DFT results

| Crystal | Space group | Case | Method | Remark | Result |
|---|---|---|---|---|---|
| lithium fluoride (LiF) | Fm-3m | in shear on (110) along [1-10], other stresses relaxed | GGA-PBEsol | the same calculation in r2SCAN missed its lab check; in r2SCAN an instability sets in before the peak | theoretical strength in shear τ_th (first local maximum of the Cauchy stress) 5.97 GPa |
| aluminum arsenide (AlAs) | F-43m | in shear on (110) along [1-10], other stresses relaxed | r²SCAN | this method missed its lab check; another distortion may set in much earlier | theoretical strength in shear τ_th (first local maximum of the Cauchy stress) 8.68 GPa; ideal-strength-to-shear-modulus ratio 0.283 |